DFT results

1. Si(100)-(2×1), with one F on each dimer atom, etch step (*Ge)2SiF2 + HF(g) → (*Ge)SiF3 + *GeH (HF breaking the Si-Ge back bond; once the site has reacted with 1 F2; Ge in place of two of the site's Si neighbours), 1.18 nm² cell: r2SCAN+rVV10 (remark: not checked against measurements) adsorption energy of the reactant in the initial state, negative when bound -0.37 eV, E(product) − E(separated reactants) -1.16 eV